Computed values

Calculations on cubic Ti-Fe compound TiFe3 (Fm-3m, no. 225) with r2SCAN yield a density of 7.19 g/cm³, a cohesive energy of 4.79 eV/atom and a states at Fermi level of 0.655 per eV per atom.

Calculations on orthorhombic bismuth manganite with r2SCAN+U yield an energy of formation of -1.7 eV per atom.

With PBE, we obtain for tetragonal Ca-Gd-Mg compound Ca4Gd2Mg3 (I4/mmm, no. 139) a shear modulus of 13 GPa and a Young's modulus of 34 GPa.

With PBEsol+DMFT at 600 K, paramagnetic, we obtain for monoclinic sodium copper nickel oxide (Na2CuNiO4) (C2/m, no. 12) (double counting: following, kelvin: 600) a gap of the paramagnet by DMFT of 0.3 eV, a paramagnet's largest lasting local moment along one axis by DMFT of 1.0 μB and a largest instantaneous local moment along one axis by DMFT of 1.34 μB.

Calculations on cubic Li-Ir-Pb compound Li2IrPb (F-43m, no. 216) with r2SCAN yield a volume of 16 Å³ per atom.

Calculations on orthorhombic Lu-Sc-Ni compound LuScNi2 (Pmmn, no. 59) with r2SCAN yield a volume of 17 Å³ per atom.

With PBE, we obtain for tetragonal GeSi2O6 (I-42d, no. 122) an energy of formation of -2.4 eV per atom.

With PBEsol+DMFT at 600 K, paramagnetic, we obtain for YRu2O6 (P-31m) (double counting: following, kelvin: 600) a paramagnet's gap by DMFT of 0.0 eV, a mass enhancement by DMFT of 4.0, an electronic heat capacity coefficient γ by DMFT, per formula unit of 139.7 mJ/(mol K²), a paramagnet's largest lasting local moment along one axis by DMFT of 1.9 μB and a largest instantaneous local moment along one axis by DMFT of 2.30 μB.

Calculations on cubic cesium rubidium indium chloride (Cs2RbInCl6) (Fm-3m, no. 225) with r2SCAN+rVV10 yield a theoretical least direct gap of 4.48 eV.

Calculations on cubic cesium strontium chloride (Pm-3m, no. 221) with G0W0@r2SCAN, before the exciton yield a theoretical band gap by G0W0, before the exciton of 8.22 eV.

Calculations on Pb(AsF6)F (P-1) with r2SCAN+rVV10 yield a density of 6.04 g/cm³, an energy above competing phases of -127 meV/atom and a cohesive energy of 3.86 eV/atom.

Calculations on tetragonal chromium antimonate (CrSbO4) (I4_1md, no. 109) (start: HSE06) with spin-polarised G0W0@HSE06 yield a margin from the conduction edge up to the lowest empty d level by G0W0 from HSE06 of 1.39 eV.